Simulation summary

When an O atom (bonded to 2 Ga and 1 Zn; 3.02 Å from the defect) at an O vacancy holding one H (charge -1; as H on metal; the missing O was bonded to 1 Ga and 3 Zn; nearest metals Zn at 2.0 Å, Ga at 2.0 Å, In at 2.1 Å, Zn at 2.8 Å and Ga at 2.9 Å) in amorphous InGaZnO4 (cooled at 3 K/ps) is calculated with r²SCAN (remark: such values missed their lab check; a learned potential made the glass; metals trap two of the electrons, and in HSE06 such forms are almost never as stable as charge +1), the quadrupole coupling C_Q of ¹⁷O is 4.77 MHz and the field-gradient asymmetry η is 0.09.